Computed values

According to vdW-DF2, monoclinic AgCaGe₂(010) surface (space group P2₁/m, No. 11) (4.2 Å thick layer) has a density of electronic states g(E) within roughly 0.2 eV on either side of the Fermi level of 0.775 states/eV per atom.
At the r²SCAN level, tetragonal SnInMg₂Sr(100) surface (space group I4mm, No. 107) (9.3 Å thick layer) (remark: doubtful) shows a density of electronic states g(E) within roughly 0.2 eV on either side of the Fermi level of 0.324 states/eV per atom.
At the HISS level, orthorhombic Zn₂AgLa(100) surface (space group Pnma, No. 62) (10.5 Å thick layer) shows a density of electronic states g(E) within roughly 0.2 eV on either side of the Fermi level of 0.516 states/eV per atom.
According to r²SCAN, the (100) surface of SrAu2ZnSn (space group I-4m2) (4.4 Å film) has a density of electronic states g(E) within roughly 0.2 eV on either side of the Fermi level of 0.742 states/eV per atom.
At the PBEsol level, tetragonal Ti₄HfN₅(110) surface (space group I4/mmm, No. 139) (8.6 Å thick layer) shows a density of electronic states g(E) within roughly 0.2 eV on either side of the Fermi level of 0.475 states/eV per atom.
According to HSE06, the (11-20) surface of FeIr2Pd (space group R-3m) (5.4 Å film) has a density of electronic states g(E) within roughly 0.2 eV on either side of the Fermi level of 0.552 states/eV per atom, a spin polarization around the Fermi energy of -23.83 % and a maximum atom-resolved spin moment of 3.498 Bohr magnetons.
According to BEEF-vdW, a sheet of trigonal SnGeTe₃ (space group P3̄1m, No. 162) (3-layer stack) has a density of electronic states g(E) within roughly 0.2 eV on either side of the Fermi level of 0.452 states/eV per atom.
At the PBEsol level, hexagonal In₃Pt₂RhLa₃ (space group P6̄2m, No. 189) shows a density of electronic states g(E) within roughly 0.2 eV on either side of the Fermi level of 0.747 states/eV per atom.